First-principles data

LC-ωPBE-D3(BJ)/SMD//B3LYP-D4 gives the aqueous cleavage of the Si-N bond of Si(NHSiH3)2(OH)-NHSiH3 (a cluster model of silicon nitride) by water (helped by ethylenediamine) (3 further explicit waters, etchant at 1 mol/L, associative path) (remark: this method missed its lab check; the change with temperature is unreliable; ωB97M-V's Si-N barriers are far below those from measured etch rates) a log10 of the Eyring rate per bond in s⁻¹ (80 °C, 1 mol/L of etchant) of 1.5.
LC-ωPBE-D3(BJ)/SMD//B3LYP-D4 predicts that the breaking of the Si-N bond by F⁻(aq) in silicon nitride modeled as the cluster Si(NH2)2F-NHSiH3 (4 further explicit waters, etchant at 1 mol/L, associative path) (remark: this method missed its lab check; the change with temperature is unreliable; probably overstates the barrier, as another protonated group would leave first; ωB97M-V's Si-N barriers are far below those from measured etch rates) has a log10 of the Eyring rate per bond in s⁻¹ (80 °C, 1 mol/L of etchant) of -0.1.
ωB97M-V/C-PCM//B3LYP-D4 predicts that the HF-induced Ge-Ge cleavage of the SiGe model cluster Ge(SiH3)2(OH)-GeH3 in water (3 further explicit waters, etchant at 1 mol/L, direct path with no adduct) (remark: this method missed its lab check; the change with temperature is unreliable; ωB97M-V's barriers for Ge and SiGe are far above those from measured etch rates) has a log10 of the Eyring rate per bond in s⁻¹ (80 °C, 1 mol/L of etchant) of -9.9.
PBE0-D3(BJ)/SMD//B3LYP-D4 gives HF-induced splitting of Si(CH3)3-NHSiH3 (SiCN model cluster) at its Si–N bond with H3O⁺ as co-reactant under aqueous conditions (3 further explicit waters, etchant at 1 mol/L, its parts already together, direct path with no adduct) (remark: this method missed its lab check; the change with temperature is unreliable; ωB97M-V's Si-N barriers are far below those from measured etch rates) a log10 of the Eyring rate per bond in s⁻¹ (80 °C, 1 mol/L of preassociated etchant) of 7.4.
ωB97M-V/C-PCM//B3LYP-D4 gives Si-Si bond cleavage in Si(SiH3)3-SiH3 (a cluster model of silicon) by OH⁻ in aqueous solution (3 further explicit waters, etchant at 1 mol/L, direct path with no adduct) (remark: this method missed its lab check; the change with temperature is unreliable) a log10 of the Eyring rate per bond in s⁻¹ (80 °C, 1 mol/L of etchant) of 1.8.
ωB97M-V/C-PCM//B3LYP-D4 gives H3O⁺-mediated Si–O bond hydrolysis in Si(OSiH3)2(OCH3)–OSiH3 (SiO2 cluster model) in aqueous solution (3 further explicit waters, etchant at 1 mol/L, associative path) (remark: this method missed its lab check; the change with temperature is unreliable; probably too high, as the hydronium must stay beside the bond) a log10 of the Eyring rate per bond in s⁻¹ (80 °C, 1 mol/L of etchant) of -2.5 and a log10 of the Eyring rate per bond in s⁻¹ (160 °C, 1 mol/L of etchant) of -1.6.
PBE0-D3(BJ)/SMD//B3LYP-D4 gives the aqueous cleavage of the Si-Si bond of Si(GeH3)(SiH3)(OH)-SiH3 (a cluster model of SiGe) by OH⁻ (3 further explicit waters, etchant at 1 mol/L, associative path) (remark: this method missed its lab check; the change with temperature is unreliable) a log10 of the Eyring rate per bond in s⁻¹ (80 °C, 1 mol/L of etchant) of 3.4.
r2SCAN-D4/SMD//B3LYP-D4 gives the aqueous oxidation of the Si-Si bond of SiH(OH)-SiH2 in the ring SiH(OH)(SiH2)4 (a cluster model of amorphous silicon) by H2O2 (3 further explicit waters, etchant at 1 mol/L, multistep oxidation) (remark: this method missed its lab check; the change with temperature is unreliable) a log10 of the Eyring rate per bond in s⁻¹ (80 °C, 1 mol/L of etchant) of 3.2.
r2SCAN-D4/SMD//B3LYP-D4 gives the aqueous cleavage of the Si-Si bond of SiH-Si under the dimer of a nine-atom cage cut from Si(100) and capped with H (a cluster model of silicon) by F⁻ (3 further explicit waters, etchant at 1 mol/L, direct path with no adduct) (remark: this method missed its lab check; the change with temperature is unreliable) a log10 of the Eyring rate per bond in s⁻¹ (80 °C, 1 mol/L of etchant) of -4.3.
r2SCAN-D4/SMD//B3LYP-D4 gives the aqueous etch step in which acetic acid breaks the Si-O bond of the SiO2 model cluster Si(OH)2F-OSi(OH)3 (3 further explicit waters, etchant at 1 mol/L, associative path) (remark: this method missed its lab check; the change with temperature is unreliable) a log10 of the Eyring rate per bond in s⁻¹ (80 °C, 1 mol/L of etchant) of 0.7.
ωB97M-V/C-PCM//B3LYP-D4 gives the aqueous cleavage of the As-O bond of As(OH)2-OAs(OH)2 (a cluster model of the native oxide of a III-V compound of As) by OH⁻ (3 further explicit waters, etchant at 1 mol/L, associative path) (remark: this method missed its lab check; the change with temperature is unreliable) a log10 of the Eyring rate per bond in s⁻¹ (80 °C, 1 mol/L of etchant) of 2.7.
r2SCAN-D4/SMD//B3LYP-D4 gives the aqueous cleavage of the Si-O bond of Si(OH)-O at a corner of the cube Si8O12, whose other corners bear H (a cluster model of SiO2) by HF2⁻ (3 further explicit waters, etchant at 1 mol/L, associative path) (remark: this method missed its lab check; the change with temperature is unreliable) a log10 of the Eyring rate per bond in s⁻¹ (80 °C, 1 mol/L of etchant) of 4.4.
LC-ωPBE-D3(BJ)/SMD//B3LYP-D4 predicts that aqueous Si-O bond rupture in the Si(NH2)3-OSiH3 cluster model of Si oxynitride with F⁻ as the etching species (3 further explicit waters, etchant at 1 mol/L, associative path) (remark: this method missed its lab check; the change with temperature is unreliable) has a log10 of the Eyring rate per bond in s⁻¹ (80 °C, 1 mol/L of etchant) of -0.2.
ωB97M-V/C-PCM//B3LYP-D4 predicts that Si–N bond cleavage in SiH3–NHSiH3 (cluster model of H-rich nitride or polysilazane) by HF in aqueous solution (3 further explicit waters, etchant at 1 mol/L, associative path) (remark: this method missed its lab check; the change with temperature is unreliable; ωB97M-V's Si-N barriers are far below those from measured etch rates) has a log10 of the Eyring rate per bond in s⁻¹ (80 °C, 1 mol/L of etchant) of 1.9.
ωB97M-V/C-PCM//B3LYP-D4 predicts that the aqueous cleavage of the Si-N bond of Si(NHSiH3)2(OH)-NHSiH3 (a cluster model of silicon nitride) by HF2⁻ (3 further explicit waters, etchant at 1 mol/L, associative path) (remark: this method missed its lab check; the change with temperature is unreliable; ωB97M-V's Si-N barriers are far below those from measured etch rates) has a log10 of the Eyring rate per bond in s⁻¹ (80 °C, 1 mol/L of etchant) of 2.2.
PBE0-D3(BJ)/SMD//B3LYP-D4 gives the splitting by H3PO4, with water as the solvent, of the Si–O bond in the SiH(SiH3)2-OH cluster used to model silicon (3 further explicit waters, etchant at 1 mol/L, direct path with no adduct) (remark: this method missed its lab check; the change with temperature is unreliable) a log10 of the Eyring rate per bond in s⁻¹ (80 °C, 1 mol/L of etchant) of 2.9 and a log10 of the Eyring rate per bond in s⁻¹ (160 °C, 1 mol/L of etchant) of 2.9.